First-principles data

r2SCAN gives LaRuGe [P4/nmm] a volume of 22.2 Å³/atom. r2SCAN+rVV10 predicts that InSb2Se3 [P-3m1] (remark: only rough, in a semimetal) has a ratio of the second-greatest to the greatest of the three principal plasma energies of 0.73. r2SCAN predicts that U2V2O11 (uranyl divanadate) [P2_1/c] has a formation energy of -2.89 eV/atom. perturbation theory (r2SCAN) predicts that BiAlTeO6 [P312] has an electronic permittivity, as AMSET was given it of 4.4. r2SCAN+D4 predicts that layered monoclinic germanium diselenide (remark: without LO-TO splitting) has a highest zone-center phonon frequency of 334 cm-1. r2SCAN predicts that the (105) surface of scandium zirconium nitride Sc4ZrN5 [Immm] has a work function of 2.41 eV. Boltzmann equation in PET-MAD, on a structure that the potential relaxed and DFT didn't predicts that Ge2Te3 [R-3] (temperature: 300) has a mean lattice thermal conductivity at 300 K by the Boltzmann equation in a learned potential of 0.92 W/(m K), a lattice thermal conductivity in its best direction at 300 K by the Boltzmann equation in a learned potential of 1.24 W/(m K), a lattice thermal conductivity in its worst direction at 300 K by the Boltzmann equation in a learned potential of 0.30 W/(m K), a ratio of the best direction's lattice thermal conductivity to the worst's at 300 K by the Boltzmann equation in a learned potential of 4.17, a mean lattice thermal conductivity with one isotope of each element at 300 K by the Boltzmann equation in a learned potential of 0.94 W/(m K) and a mean width of the phonons, as a share of their frequency, at 300 K by the Boltzmann equation in a learned potential of 1.80 %. r2SCAN predicts that double perovskite Ba2InSbO6 has a density of 7.08 g/cm³, an energy above competing phases of -73 meV/atom and a cohesive energy of 5.02 eV/atom. When Ba2InSbO6 (tetragonal) is measured, the density is 7.33 g/cm³. r2SCAN+rVV10 gives Na4SnSe4 [P-421c] a net magnetic moment of 0.00 μB/atom. Boltzmann equation in the hybrid HSE06, with Se's mass set to 32.1 predicts that the copper scandium selenide Cu3ScSe3 [R-3] (temperature: 300, mass of: Se, mass: 32.1) has a mean width of the phonons, as a share of their frequency, at 300 K by the Boltzmann equation in HSE06, with one element's mass changed of 8.20 %. r2SCAN gives the (110) surface of Sc4O4SeS2 [Pc] (remark: may be polar) a surface energy of 0.89 J/m2. HSE06 gives rutile titanium dioxide [P4_2/mnm] a net magnetic moment of 0.00 μB/atom. r2SCAN+rVV10 gives Ca3Au2Bi intermetallic [P-3m1] a bulk modulus of 45 GPa. an optimally tuned hybrid (PBE-based, with a spin-orbit correction) predicts that Cu2MgSiTe4 [I-42m] has a computed excess of the least direct gap over the band gap, by the optimally tuned hybrid of 0.10 eV. r2SCAN gives AgZn3 [P-6m2] a net magnetic moment of 0.00 μB/atom. r2SCAN gives the (210) surface of iridium zirconium silicide Ir2ZrSi [Pnma] a work function of 4.22 eV. r2SCAN predicts that Ca3Ga2Ge2SiO12 [I4_1/acd] has a free path beyond which half of the heat is carried at 300 K by the Boltzmann equation in r2SCAN of 85.4 nm and a share of the heat-carrying phonons' scattering that is by four-phonon collisions at 300 K by the Boltzmann equation in r2SCAN of 3.9 %. r2SCAN gives InTi3N2 [P63/mmc] a formation energy of -1.45 eV/atom. r2SCAN gives the (110) surface of Zr3SiO8 [I-42m] a surface energy of 1.48 J/m2. r2SCAN, for the best-conducting or the mean polarisation predicts that the yttrium indium sulfide Y2In2S [R-3m] (remark: above a zero of ε1 at 5.99 eV that is too damped to count) has an energy of the lowest plasmon for the best-conducting or the mean polarisation of 12.68 eV. HSE06 predicts that Cu2CdSiTeS3 [Pmn2_1] has a computed band gap of 1.72 eV. Eliashberg theory (on r2SCAN's linear response, with PBEsol's spin-orbit correction) predicts that α-Ta2C [P-3m1] has a Sommerfeld coefficient γ in r2SCAN, with any correction for spin-orbit coupling of 1.68 mJ/(mol K²), a superconducting temperature by anisotropic Eliashberg theory in r2SCAN, with any correction for spin-orbit coupling of 0.0 K, an electron-phonon coupling λ of 0.18, a superconducting temperature by isotropic Eliashberg theory of 0.0 K, a product of λ and the phonons' mean square energy in r2SCAN, with any correction for spin-orbit coupling of 245 meV² and a logarithmic mean energy of the phonons that couple in r2SCAN, with any correction for spin-orbit coupling of 20.9 meV. Experimentally, it has a superconducting temperature of 3.26 K. the Boltzmann equation for a metal (on r2SCAN's electron-phonon coupling, with PBEsol's spin-orbit correction) predicts that Sr2Au intermetallic [Pnnm] has a mean free path of electrons at 300 K in r2SCAN, with any correction for spin-orbit coupling of 11.7 nm, a phonon-limited resistivity at 300 K of 25.58 μΩ cm, a resistivity at 300 K of a square wire 8 nm wide in r2SCAN, with any correction for spin-orbit coupling of 55.9 μΩ cm, a Drude lifetime of the electrons at 300 K in r2SCAN, with any correction for spin-orbit coupling of 22.1 fs, a ratio of the highest to the lowest resistivity by direction in r2SCAN, with any correction for spin-orbit coupling of 1.61 and a phonon-limited resistivity at 300 K along the best direction in r2SCAN, with any correction for spin-orbit coupling of 21.96 μΩ cm. r2SCAN gives the (20-1) surface of La2Zr2O7 (lanthanum zirconate) [C2/m] a surface energy of 0.98 J/m2.